First-principles data

According to r2SCAN meta-GGA, Mo at the bcc W Σ5 (210)[001] symmetric tilt GB (substituting on the most open W site, one solute atom per 0.90 nm²) (remark: this method missed its lab check) has an energy of the segregated solute minus that of the solute on a substitutional site in bulk W of -0.11 eV.